Calculations on SrAl$_{2}$Se$_{4}$ [Cccm] with r2SCAN+rVV10 yield an effective mass of electrons of 0.58 m₀.

With r2SCAN, we obtain for NbRh$_{2}$Al$_{3}$ [P4/mmm] a reflectance at 450 nm of 49 %, a reflectance at 550 nm of 52 %, a reflectance at 633 nm of 54 % and a reflectance at 650 nm of 55 %.

With r2SCAN, we obtain for Au$_{2}$ScO$_{4}$ [C2/c] an elastic stiffness constant C$_{46}$ of -8.0 GPa.

Calculations on In6Se7 [P21/m] with r2SCAN+rVV10 yield an elastic stiffness constant C$_{46}$ of 0.7 GPa.

With r2SCAN+rVV10, we obtain for TaNbTe4 [P-6m2] a density of states at the Fermi energy including spin-orbit interaction of 0.41 per eV per atom.

With r2SCAN, we obtain for Rb$_{2}$ZnF$_{5}$ [P4/mmm] an incompressibility of 26 GPa.

Calculations on La$_{6}$Sb$_{2}$AsTe$_{3}$ [C2/m] with r2SCAN+rVV10 yield a V$_{zz}$(Sb) of 1.62 ×10²¹ V/m², an asymmetry parameter of the electric field gradient at Sb of 0.21, an abs(C$_{Q}$) for Sb of 21.3 MHz, a highest zero-field quadrupole resonance frequency of the Sb nuclei of 6.32 MHz, a V$_{zz}$(As) of -1.15 ×10²¹ V/m² and an asymmetry parameter of the electric field gradient at As of 0.82.

Calculations on Au$_{2}$GaBi$_{2}$ [C2/m] with r2SCAN yield a ħω_p of 5.08 eV, an rms Fermi velocity ⟨v_F²⟩^(1/2) of 7.53 ×10⁵ m/s, a resistivity–mean free path product (ρλ) of 15.6 ×10⁻¹⁶ Ω m², a smallest principal plasma frequency of 4.21 eV, a ħω_p (max) of 6.33 eV and a resistivity scaling figure of merit ρλ for the best axis of 10.7 ×10⁻¹⁶ Ω m².

With r2SCAN, we obtain for Sc$_{2}$Hf$_{3}$Al [Cmmm] a λ$_{dip}$ (reflectance) of 420 nm and a reflectivity at the dip wavelength of 48 %.

Calculations on Ti$_{6}$Rh$_{5}$Au [Immm] with r2SCAN yield an average Bader volume of Ti of 9.9 Å^3, an average Bader volume of Rh of 19.8 Å^3 and an average Bader volume of Au of 21.7 Å^3.

With r2SCAN, we obtain for CuCrIrO6 [Cc] an average spin moment m$_{s}$ per Cu site including the moments it induces of 0.81 μ_B, an average spin moment m$_{s}$ per Cr site including the moments it induces of 1.58 μ_B and an average spin moment m$_{s}$ per Ir site including the moments it induces of 2.27 μ_B.

With r2SCAN+U, we obtain for MgMn$_{3}$F$_{8}$ [Pm-3m] a Curie-Weiss temperature θ$_{CW}$ of -21 K.